DFT results

## an extra Cs atom in organosilicate glass (SiCOH) with two methyl groups to three Si, charge +1, mean over cells
r²SCAN results
remark: the glass is a bond-switching model
Bader charge of Cs at the start of migration: 0.92 e
initial-state total magnetic moment for migration: 0 μ_B
shortest interatomic distance to Cs in the initial state of migration: 3.01 Å
E$_{strain}$ of the glass (initial state of migration): 0.29 eV

## the gas-phase protolysis Rh(C2H4)2Cp + CH3OH → Rh(C2H4)2(CH3O) + CpH
transition-state theory with Eckart tunneling on r2SCAN-D4//ωB97X-D3(BJ) results
remark: the same calculation in ωB97M-V missed its lab check on rates
log10(k$_{∞}$/cm³ molecule⁻¹ s⁻¹) at 100 °C: -30.3
log10(k$_{∞}$/cm³ molecule⁻¹ s⁻¹) at 200 °C: -26.6
log10(k$_{∞}$/cm³ molecule⁻¹ s⁻¹) at 300 °C: -24.6
log10(k$_{∞}$/cm³ molecule⁻¹ s⁻¹) at 400 °C: -23.1

## bixbyite scandium oxide, N at the O position complexed with a H interstitial defect, charge 0, C1 symmetry, atom: the defect's H, with 1 N and 3 Sc as neighbours
r²SCAN results
length of the H...O contact with the closest acceptor toward which N-H is directed: 1.93 Å
N···O distance to the nearest acceptor that the N–H bond points toward: 2.76 Å
N-H···O angle to the nearest acceptor that the N-H bond points toward: 136 deg

## amorphous HfO$_{2}$ surface bearing 6.7 OH groups per nm², reaction O-H* + Hf(MeCp)2Me(OMe) → O-Hf(MeCp)2(OMe)* + CH4 (Hf(MeCp)2Me(OMe) = methoxo(methyl)bis(methylcyclopentadienyl)hafnium) at a full inhibitor layer of acetylacetone (enol) (bound by Hacac + OH* → C5H7O2* + H2O; 3.3 per nm²), 1.19 nm² cell
ωB97M-V//r2SCAN+rVV10 results
remark: not checked against measurements; a higher saddle may lie on the way; a spectator ligand has slipped on or left its metal; a surface atom is drawn up, over an unknown barrier; an unconfirmed saddle; one patch of a glass that a learned potential made
E$_{TS}$ − E(separated reactants): 2.18 eV
activation barrier relative to the adsorbed state: 3.04 eV
ΔE$_{TS}$, inhibited minus uninhibited surface, each at its best site: 2.67 eV

## Cl adsorbed on clean InP(110), coverage 2.7 nm⁻², removal of one surface atom as InCl3(g), 1.47 nm² cell
RPBE//r2SCAN+rVV10 results
remark: not checked against measurements; a rebuilt layer, which a real surface needn't reach; an upper bound
removal energy of the most easily removed site found, with surface species providing any ligands: 2.73 eV

## the aqueous cleavage of the Si-O bond of Si(OH)3-OCH3 (a cluster model of deposited SiO2) by water, 3 further explicit waters, in pure water, associative path
ωB97M-V/SMD//B3LYP-D4 results
remark: this method missed its lab check; the change with temperature is unreliable
Gibbs free energy barrier at 80 °C (largest rise from the reactants or any preceding minimum): 99.3 kJ/mol
log10(k$_{Eyring}$/s⁻¹) per bond at 80 °C in pure water: -1.8
Gibbs free energy barrier at 160 °C (largest rise from the reactants or any preceding minimum): 114.8 kJ/mol
log10(k$_{Eyring}$/s⁻¹) per bond at 160 °C in pure water: -0.9

## Ti5Si3 (P63/mcm), Ag migration by the interstitial mechanism
PBEsol on r2SCAN geometries results
remark: not checked against measurements
diffusion barrier along [001]: 0.29 eV
3D migration barrier: 3.32 eV
formation energy of the highest transition state for Ag migration, referenced to bulk Ag: 2.55 eV
energy of the true interstitial relative to the lowest-energy configuration, in which it occupies a host site: 0.20 eV
E$_{m}$ for the direct interstitial mechanism, solute never residing on a host site: 0.09 eV

## β-gallium oxide, Zr at the Ga position, octahedral Ga site, charge +1, no free-carrier scattering, 1e20 defects/cm³, averaged over directions
PBEsol (partly with r2SCAN force constants) + T-matrix and Boltzmann transport results
remark: the same calculation in r2SCAN missed its lab check on dopants that give free carriers; the defect's scattering is probably a little low
lattice thermal conductivity (LTC) at T = 200 K: 22.5 W/mK
lattice thermal conductivity (LTC) at T = 400 K: 10.9 W/mK
lattice thermal conductivity (LTC) at T = 600 K: 7.26 W/mK